According to r2SCAN meta-GGA, LaGaSe2 [R-3m] has a high-frequency relative permittivity of 7.97, a wavenumber of the lowest optical phonon at the Γ point of 43 cm^-1, a highest zone-centre vibrational frequency including the LO shift of 190 cm^-1 and a mean infrared-active phonon frequency of 59 cm^-1.
According to r2SCAN meta-GGA, SrCa2PN [Cc] has a high-frequency relative permittivity of 6.66, a wavenumber of the lowest optical phonon at the Γ point of 35 cm^-1, a highest zone-centre vibrational frequency including the LO shift of 471 cm^-1 and a mean infrared-active phonon frequency of 135 cm^-1.
At the r2SCAN meta-GGA level, TiO(OH)2 [Pbam] shows a high-frequency relative permittivity of 5.09, a frequency of the lowest-lying optical mode of -335 cm^-1, a highest zone-centre vibrational frequency including the LO shift of 3343 cm^-1, a largest principal refractive index of 2.75 and a max. principal BEC of Ti of 10.48 e.
According to DFT (PBEsol), Li3AlF6 [C2] has a high-frequency relative permittivity of 1.99, a wavenumber of the lowest optical phonon at the Γ point of 172 cm^-1, a highest zone-centre vibrational frequency including the LO shift of 712 cm^-1 and a 1/ε_∞ − 1/ε_0 of 0.361.
At the HSE06 hybrid DFT level, CsSbO(OH)4 [P-1] shows a high-frequency relative permittivity of 2.51, a wavenumber of the lowest optical phonon at the Γ point of 47 cm^-1 and a highest zone-centre vibrational frequency including the LO shift of 3729 cm^-1.
At the r2SCAN meta-GGA level, LuBi(BO3)2 [R-3] shows a high-frequency relative permittivity of 3.89, a wavenumber of the lowest optical phonon at the Γ point of 92 cm^-1 and a highest zone-centre vibrational frequency including the LO shift of 1349 cm^-1.
At the r2SCAN meta-GGA level, BiS2 [C2/m] shows a high-frequency relative permittivity of 11.97.
According to r2SCAN meta-GGA, thortveitite-type Cd2V2O7 has a high-frequency relative permittivity of 4.27, a wavenumber of the lowest optical phonon at the Γ point of 83 cm^-1 and a highest zone-centre vibrational frequency including the LO shift of 996 cm^-1.
According to r2SCAN meta-GGA, ThOSe [P4/nmm] has a high-frequency relative permittivity of 7.54.
At the r2SCAN meta-GGA level, BeTiF6 [Fm-3m] shows a high-frequency relative permittivity of 2.46, a wavenumber of the lowest optical phonon at the Γ point of -57 cm^-1 and a highest zone-centre vibrational frequency including the LO shift of 750 cm^-1.
At the r2SCAN meta-GGA level, Ca2Ti3O8 [C2/m] shows a high-frequency relative permittivity of 4.45, a wavenumber of the lowest optical phonon at the Γ point of 82 cm^-1, a highest zone-centre vibrational frequency including the LO shift of 756 cm^-1 and a mean infrared-active phonon frequency of 159 cm^-1.
According to r2SCAN meta-GGA, Pb5Re2O12 [P-1] has a high-frequency relative permittivity of 4.44.
According to r2SCAN meta-GGA, CaMg2GaN3 [R3m] has a high-frequency relative permittivity of 5.63, a wavenumber of the lowest optical phonon at the Γ point of 110 cm^-1, a highest zone-centre vibrational frequency including the LO shift of 708 cm^-1 and a mean infrared-active phonon frequency of 312 cm^-1.
At the r2SCAN meta-GGA level, Cs2Ni3Se4 [Fmmm] shows a high-frequency relative permittivity of 6.78, a frequency of the lowest-lying optical mode of 50 cm^-1, a highest zone-centre vibrational frequency including the LO shift of 297 cm^-1, a largest principal refractive index of 2.82 and a mean Born effective charge Z* of nickel of 0.04 e.
At the r2SCAN meta-GGA level, kawazulite (Bi2Te2Se) shows a high-frequency relative permittivity of 19.92.
According to r2SCAN meta-GGA, MgScAlO4 [R3m] has a high-frequency relative permittivity of 3.41, a frequency of the lowest-lying optical mode of 147 cm^-1, a highest zone-centre vibrational frequency including the LO shift of 811 cm^-1 and a 1/ε_∞ − 1/ε_0 of 0.209.
At the r2SCAN meta-GGA level, Rb3LuGe3O9 [Pna2_1] shows a high-frequency relative permittivity of 2.69, a wavenumber of the lowest optical phonon at the Γ point of 19 cm^-1 and a highest zone-centre vibrational frequency including the LO shift of 871 cm^-1.
At the r2SCAN meta-GGA level, α-V2O5 [Pmmn] shows a high-frequency relative permittivity of 5.26. When V2O5 (Pmmn) is measured, the electronic permittivity is 4.
At the r2SCAN meta-GGA level, Pb2SeBr2 [Pnma] shows a high-frequency relative permittivity of 7.71.
At the r2SCAN meta-GGA level, Cs3Pb2F7 [Cmc21] shows a high-frequency relative permittivity of 2.60, a wavenumber of the lowest optical phonon at the Γ point of 20 cm^-1, a highest zone-centre vibrational frequency including the LO shift of 403 cm^-1 and a mean infrared-active phonon frequency of 64 cm^-1.
At the r2SCAN meta-GGA level, WO2Br2 [Cc] shows a high-frequency relative permittivity of 5.27.
At the r2SCAN meta-GGA level, LiAl(CN2)2 [C2/c] shows a high-frequency relative permittivity of 3.46, a wavenumber of the lowest optical phonon at the Γ point of 205 cm^-1 and a highest zone-centre vibrational frequency including the LO shift of 2315 cm^-1.
At the r2SCAN meta-GGA level, ScAlO3 [P6_3/mmc] shows a high-frequency relative permittivity of 3.76, a wavenumber of the lowest optical phonon at the Γ point of 138 cm^-1 and a highest zone-centre vibrational frequency including the LO shift of 810 cm^-1.
At the r2SCAN meta-GGA level, Ca2TiSi3O10 [P-1] shows a high-frequency relative permittivity of 3.54, a wavenumber of the lowest optical phonon at the Γ point of 108 cm^-1, a highest zone-centre vibrational frequency including the LO shift of 1042 cm^-1 and a mean infrared-active phonon frequency of 262 cm^-1.